Simulation summary

Task: estimate the r²SCAN result for Ca2Au3In (Fmmm).
Answer: gold 5d occupation number per atom 9.8, Au 5d-band center vs. EF (occupied states) -4.44 eV, indium 5s occupation number per atom 1.6, In 5s-band center vs. EF (occupied states) -5.54 eV, indium 5p occupation number per atom 2.8 and In 5p-band center vs. EF (occupied states) -2.35 eV

Q: What does r²SCAN give for Ba2Zn15Al2 (R-3m)?
A: The closest Al–Al contact distance is 2.63 Å, the closest Zn–Zn contact distance is 2.63 Å and the shortest Ba–Al bond length is 3.27 Å.

Q: What does r²SCAN give for Ta2Ga5 (P4/mbm)?
A: The worst-axis ρ0λ is 20.9 ×10⁻¹⁶ Ω m².

Q: What does r²SCAN give for Ni2IrCu2Zn2 (C2/m)?
A: The average Bader volume per Ni atom is 11.0 Å³, the average Bader volume per Ir atom is 17.3 Å³, the average Bader volume per Cu atom is 11.6 Å³ and the average Bader volume per Zn atom is 11.0 Å³.

Q: What does r2SCAN+U+rVV10 give for MoICl3 (Cc)?
A: The worst-axis ρ0λ is 458 ×10⁻¹⁶ Ω m² and the current spin polarization is 100 %.

Task: estimate the r²SCAN result for Pd2Ag5 (C2/m).
Answer: palladium 4d occupation number per atom 9.6, Pd 4d-band center vs. EF (occupied states) -2.14 eV, silver 4d occupation number per atom 9.9 and Ag 4d-band center vs. EF (occupied states) -4.59 eV

Q: What does r2SCAN+U give for NbVO4 (P21/c)?
A: The conduction-band effective mass is 1.10 m₀.

Q: What does r2SCAN+rVV10 shifted to the HSE06 gap give for SbCl3F2 (I-4)?
A: The ordinary refractive index at 589 nm is 1.73 and the refractive index for 589 nm light polarised parallel to the c-axis is 1.74.

Q: What does r²SCAN give for Ba2Pd4Sn3Sb (P-4m2)?
A: The DOS at EF with SOC is 0.53 per eV per atom.

Task: estimate the r²SCAN result for ZnInGa (F-43m).
Answer: ratio of absorption cross-section to particle volume for a small sphere suspended in water at wavelengths of 400 to 700 nm 7.4 μm²/μm³ and ratio of absorption cross-section to particle volume for a small sphere suspended in water at wavelengths of 700 to 1350 nm 2.0 μm²/μm³

Task: estimate the r²SCAN result for Cu2PdTe4 (Imma).
Answer: unscreened Drude ħω_p 3.82 eV, minimum principal-axis bare plasma energy ħω_p,min 3.74 eV, lowest plasmon energy 16.59 eV, −Re(ε)/Im(ε) at a wavelength of 633 nm 0.42, solar-weighted absorptance of an optically thick sample 36 % and visible light transmittance of a 10 nm film 33 %

Q: What does r2SCAN+U give for Cs3K3CoF8 (C2/m)?
A: The energy separation to the next valence band of the same spin is 0.03 eV and the separation of the valence-band edges of the two spin channels is 0.93 eV.

Task: estimate the r2SCAN shifted to the HSE06 gap result for RbBe2PuF8 (R32).
Answer: optical absorption edge at 1 μm⁻¹ (direct transitions only) 3.95 eV, computed absorption onset energy minus bandgap 0.20 eV, optical absorption edge at 10 μm⁻¹ (direct transitions only) 7.36 eV, absorption coefficient at 589 nm from direct transitions 0.00 per μm and η_max of an ideal 0.5 μm thick solar cell (direct transitions only) 0.1 %

Task: estimate the r2SCAN+rVV10 result for BaSr2Al2P4 (C2/m).
Answer: band gap pressure coefficient -115 meV/GPa, computed V(dE_g/dV) 3.84 eV, computed hydrostatic deformation potential of the lowest direct gap (dE/d ln V) 3.37 eV and bulk modulus (K) 33.5 GPa

Q: What does r2SCAN+U give for Sr3MnHf2O9 (P-3m1)?
A: The abs(m_spin) on Mn (SOC) is 2.59 μ_B.

Q: What does r²SCAN give for La2Pd2Si (Immm)?
A: The V/N is 22.3 Å^3/atom.

Q: What does r²SCAN give for MgPt2Al2 (Pmmn)?
A: The absorptive part of the interband relative permittivity at 0.5 eV is 98, the absorptive part of the interband relative permittivity at 0.75 eV is 57, the absorptive part of the interband relative permittivity at 1 eV is 33, the absorptive part of the interband relative permittivity at 1.25 eV is 21, the absorptive part of the interband relative permittivity at 1.5 eV is 14 and the absorptive part of the interband relative permittivity at 2 eV is 9.4.

Task: estimate the r2SCAN+SOC result for Rb2NaLaCl6 (P21/c).
Answer: valence-band spin splitting Δv 0.00 meV, spin-splitting parameter α of the valence band 0.00 eV Å, spin-splitting energy ΔE (CB) 0.00 meV and conduction band spin splitting parameter αc 0.00 eV Å

Q: What does HSE06 give for Ca2AmNbO6 (Pc)?
A: The computed smallest valence-to-conduction band separation at the same k-point is 3.25 eV.

Task: estimate the r²SCAN result for CuAlGe2S6 (C2/c).
Answer: splitting of the top two valence bands 0.18 eV

Q: What does r2SCAN+rVV10 shifted to the HSE06 gap give for C18H10Cl2O2 (P-1)?
A: The principal refractive index at 589 nm (26° from a) is 1.81, the refractive index (589 nm, 35° from c) is 1.90 and the refractive index for 589 nm light polarised at an angle of 38° to the b-axis is 2.21.

Q: What does r2SCAN+rVV10 give for AuSnSe (Pnma)?
A: The Se 4p-band center vs. EF (occupied states) is -3.72 eV.

Task: estimate the r2SCAN+rVV10 shifted to the HSE06 gap result for Tl3ICl2 (Immm).
Answer: a-axis refractive index at 589 nm 2.34, refractive index n along [010] at λ = 589 nm 2.36 and refractive index for 589 nm light polarised parallel to the c-axis 2.35

Q: What does r²SCAN give for Ag2AuZn (P4/mmm)?
A: The unscreened plasma frequency is 8.32 eV, the root-mean-square Fermi velocity is 12.8 ×10⁵ m/s, the product of resistivity and mean free path is 9.34 ×10⁻¹⁶ Ω m², the smallest principal plasma frequency is 8.25 eV, the ωp,max is 8.36 eV and the product of resistivity and electron mean free path along the most favourable axis is 9.24 ×10⁻¹⁶ Ω m².